Computed values

Within ωB97X-D3(BJ), gaseous Ti(NHtBu)(OMe)3⁻ (doublet, anion of: (tert-butylamido)trimethoxotitanium) is found to have a Ti-N distance of 1.985 Å, a shortest Ti-O distance (center to ligand) of 1.908 Å, a longest Ti-O distance (center to ligand) of 1.936 Å, a smallest N-Ti-O angle of 100 degrees, a largest N-Ti-O angle of 109 degrees and a smallest O-Ti-O angle of 110 degrees.
the third transition state in the aqueous cleavage of the Ti-N bond of TiF3-NHTi(OH)3 (a cluster model of the oxidised surface of a nitride of Ti) by HO2⁻ (keeping its O-O bond) (3 further explicit waters, etchant at 1 mol/L, a path on which the metal first binds the new group; at this point: 2 H transfers) was studied in B3LYP-D4/C-PCM, where its Ti-N distance (bond to the leaving group) equals 2.096 Å and its magnitude of the imaginary frequency equals 522 cm-1.
the first transition state in the aqueous cleavage of the Ti-N bond of TiF3-NH2 (a cluster model of the oxidised surface of a nitride of Ti) by HCl (3 further explicit waters, etchant at 1 mol/L, its parts already together, a path on which the metal first binds the new group; at this point: Ti-Cl forms and H transfer) was studied in B3LYP-D4/C-PCM, where its Ti-N distance (bond to the leaving group) equals 2.190 Å, its magnitude of the imaginary frequency equals 91 cm-1, its Ti-Cl distance (forming bond) equals 3.234 Å and its angle between the forming bond and the bond to the leaving group equals 78 degrees.
the first TS of aqueous H$_3$PO$_4$-mediated Ti-N bond cleavage in the oxidised Ti nitride surface model cluster TiF$_3$-NHTi(OH)$_3$ (3 further explicit waters, etchant at 1 mol/L, a path on which the metal first binds the new group; at this point: Ti-O forms) was studied in B3LYP-D4/C-PCM, where its Ti-N distance (bond to the leaving group) equals 2.113 Å, its magnitude of the imaginary frequency equals 92 cm-1, its Ti-O distance (forming bond) equals 2.819 Å and its angle between the forming bond and the bond to the leaving group equals 78 degrees.
Within ωB97X-D3(BJ), the gas-phase reaction Ti(N(CH3)2)4 + SiH3NHSiH3 → Ti(N(SiH3)2)(N(CH3)2)3 + HN(CH3)2 (second reactant: a molecular model of an imide bridge; surface modeled: silicon nitride) is found to have a Ti-N distance (reacting bond in the first reactant) of 1.90 Å, a Ti-N Mayer bond order (reacting bond in the first reactant) of 0.96, a Hirshfeld charge on the Ti in the first reactant of 0.51 e, a H-N distance (reacting bond in the second reactant) of 1.01 Å and a H-N Mayer bond order (reacting bond in the second reactant) of 0.91.